We ran r2SCAN on Ti5NbC6 in C2/m and found that its rigidity modulus is 204 GPa and its Young's modulus E is 490 GPa.
We ran r2SCAN on Pd6PbBi in P4/mmm and found that its rigidity modulus is 42 GPa and its Young's modulus E is 115 GPa.